Compound  Symmetry  System  Functional  Remark  Result
Sc5Ge4  Pnma, orthorhombic  (010) face, Ge termination above Sc  DFT (r2SCAN)  -  surface energy γ 1.22 J/m²
CaB4S7  Pmn21  S on B's site, site 4b at 0.12 0.67 0.37  r2SCAN with HSE06 band edges  further charges may be stable  zero-phonon transition energy for electron capture by the q = 0 defect 2.13 eV; lattice reorganization energy λ (e⁻ capture, initial q = 0) 0.72 eV; avg. phonon energy (e⁻ capture at q = 0) 38 meV; lower-bound estimate of the Huang–Rhys parameter S for electron trapping in charge state 0 19.0; classical electron capture barrier for charge state 0 0.68 eV; peak emission energy E_em for electron capture at charge 0 (if radiative) 1.40 eV